Simulation summary

The reaction O-H* + Mo(cht)(CO)3 → O-Mo(CO)3(cht·H)* (Mo(cht)(CO)3 = tricarbonyl(cycloheptatriene)molybdenum) at a full inhibitor layer of acetic acid (bound by AcOH + OH* → C2H3O2* + H2O; 3.4 per nm²) on amorphous SiO2 with 4.1 OH/nm² (1.45 nm² supercell) was studied in ωB97M-V//r2SCAN+rVV10 (remark: not checked against measurements; one patch of a glass that a learned potential made; the slab has a lower form), where its TS energy relative to separated reactants equals 1.17 eV, its energy barrier with respect to the adsorbed state equals 1.97 eV, its ΔETS, inhibited minus uninhibited surface, each at its best site equals 1.14 eV and its reaction energy before product desorption, relative to the separated reactants equals 0.56 eV.
Phosphorus on the oxygen site (P_O) in monoclinic HfO2 (P21/c, No. 14) (O site with 3 Hf ligands, mean bond length 2.08 Å, net spin moment 1 μB when the charge is +2 and 0 μB when it is +1, metastable geometry at charge +1) was studied in r2SCAN + one-dimensional multiphonon theory with HSE06 coupling (remark: it has rearranged away from the named sites; one charge is never the lowest (negative U); other routes probably dominate; such values missed their lab check badly, and real capture can be far faster), where its electron trapping cross-section at 300 K, direct multiphonon mechanism, trap charge +2 before capture equals 6e-22 cm².